First-principles data

When the aqueous conversion of [Ga(C2H7NO)(H2O)4]³⁺ (octahedral, singlet, ligand bound by 1 alcohol OH and 1 amine N, protonated at coordinated alcohol O) to [Ga(C2H7NO)(H2O)5]³⁺ (octahedral, singlet, ligand bound by 1 amine N, protonated at alcohol O) (balanced by liquid water; ligand, in any protonation state: ethanolamine) is calculated with r2SCAN-D4/SMD//B3LYP-D4 with no outer waters (remark: not checked against measurements), the standard Gibbs energy change at 25 °C is 10.1 kJ/mol. When the aqueous conversion of [Cu(C4H3O6)(H2O)3]⁻ (square pyramidal, doublet, ligand bound by 1 alcohol O and 1 carboxyl O, protonated at alcohol O) to [Cu(C4H3O6)(H2O)2]⁻ (square planar, doublet, ligand bound by 1 alcohol O and 1 carboxyl O, protonated at alcohol O) (balanced by liquid water; ligand, in any protonation state: L-tartrate) is calculated with r2SCAN-D4/SMD//B3LYP-D4 with no outer waters (remark: not checked against measurements), the standard Gibbs energy change at 25 °C is -1.8 kJ/mol. When the aqueous conversion of [TaO(C3H7NO2)(OH)3(H2O)] (distorted octahedral, singlet, ligand bound by 1 carboxyl O, protonated at amine N) to [TaO(C3H6NO2)(OH)2] (square pyramidal, singlet, ligand bound by 1 amine N and 1 carboxyl O) (balanced by liquid water; ligand, in any protonation state: L-alaninate) is calculated with ωB97M-V/SMD//B3LYP-D4 with no outer waters (remark: not checked against measurements), the standard Gibbs energy change at 25 °C is 1.9 kJ/mol. We ran PBE0-D3(BJ)/SMD//B3LYP-D4 with no outer waters on the aqueous conversion of [Cu(C3H6NO3)(H2O)4]⁺ (octahedral, doublet, ligand bound by 1 amine N and 1 carboxyl O, protonated at alcohol O) to [Cu(C3H6NO3)(H2O)3]⁺ (square pyramidal, doublet, ligand bound by 1 amine N and 1 carboxyl O, protonated at alcohol O) (balanced by liquid water; ligand, in any protonation state: L-serinate) (remark: not checked against measurements) and found that its standard Gibbs energy change at 25 °C is -2.6 kJ/mol. When the aqueous conversion of [Cd(CH2N5)(H2O)5]⁺ (octahedral, singlet, ligand bound by 1 ring N) to [Cd(CH2N5)(H2O)6]⁺ (capped octahedral, singlet, ligand bound by 1 ring N) (balanced by liquid water; ligand, in any protonation state: 5-aminotetrazolate) is calculated with ωB97M-V/SMD//B3LYP-D4 with 12 explicit outer waters and a learned potential's vibrations (remark: not checked against measurements; unsure by about 10 kJ/mol), the standard Gibbs energy change at 25 °C is 25.0 kJ/mol. When the aqueous conversion of [Ni(P2O7)(H2O)4]²⁻ (octahedral, triplet, ligand bound by 2 phosphoryl O) to [Ni(P2O7)(H2O)5]²⁻ (octahedral, triplet, ligand bound by 1 phosphoryl O) (balanced by liquid water; ligand, in any protonation state: pyrophosphate) is calculated with r2SCAN-D4/SMD//B3LYP-D4 with no outer waters (remark: not checked against measurements), the standard Gibbs energy change at 25 °C is 25.2 kJ/mol. When the aqueous conversion of [Bi(NH3)5(H2O)2]³⁺ (distorted pentagonal bipyramidal, singlet) to [Bi(NH3)5(H2O)]³⁺ (octahedral, singlet) (balanced by liquid water) is calculated with LC-ωPBE-D3(BJ)/SMD//B3LYP-D4 with no outer waters (remark: not checked against measurements), the standard Gibbs energy change at 25 °C is -8.5 kJ/mol. When the aqueous conversion of [MoCl2(OH)4]²⁻ (octahedral, triplet) to [MoOCl2(OH)2]²⁻ (trigonal bipyramidal, triplet) (balanced by liquid water) is calculated with r2SCAN-D4/SMD//B3LYP-D4 with no outer waters (remark: not checked against measurements), the standard Gibbs energy change at 25 °C is 14.8 kJ/mol. We ran PBE0-D3(BJ)/SMD//B3LYP-D4 with no outer waters on the aqueous conversion of [In(H3SiO4)(OH)(H2O)4]⁺ (octahedral, singlet, ligand bound by 1 O, protonated at O ×3) to [In(H3SiO4)(OH)(H2O)5]⁺ (pentagonal bipyramidal, singlet, ligand bound by 1 O, protonated at O ×3) (balanced by liquid water; ligand, in any protonation state: silicate) (remark: not checked against measurements) and found that its standard Gibbs energy change at 25 °C is 21.3 kJ/mol. When the aqueous conversion of [As(C6H4O2)(OH)4]⁻ (octahedral, singlet, ligand bound by 2 phenolic O) to [AsO2(C6H4O2)]⁻ (tetrahedral, singlet, ligand bound by 2 phenolic O) (balanced by liquid water; ligand, in any protonation state: catecholate) is calculated with LC-ωPBE-D3(BJ)/SMD//B3LYP-D4 with no outer waters (remark: not checked against measurements), the standard Gibbs energy change at 25 °C is 9.5 kJ/mol. When the aqueous conversion of [CeF4(OH)(H2O)]²⁻ (octahedral, doublet) to [CeF4(OH)]²⁻ (trigonal bipyramidal, doublet) (balanced by liquid water) is calculated with PBE0-D3(BJ)/SMD//B3LYP-D4 with no outer waters (remark: not checked against measurements), the standard Gibbs energy change at 25 °C is -9.6 kJ/mol. We ran PBE0-D3(BJ)/SMD//B3LYP-D4 with no outer waters on the aqueous conversion of [Fe(NH3)3(OH)(H2O)2]²⁺ (octahedral, sextet) to [Fe(NH3)3(OH)(H2O)2]²⁺ (octahedral, doublet) (remark: not checked against measurements) and found that its standard Gibbs energy change at 25 °C is 70.2 kJ/mol.